When Na2InRhSe4 in P2/m is calculated with MGGAC, the theoretical E_gap is 1.2 eV.
We ran r2SCAN on B on the Si site in C2 Si1 Ti1 in P3m1 (1/9 substitution) and found that its lattice parameter a is 3.212 Å, its c-axis length is 5.132 Å, its doped-site bond distance d_avg, averaged over the 4 nearest neighbours is 1.782 Å and its relative change in volume per atom is -1.708 %.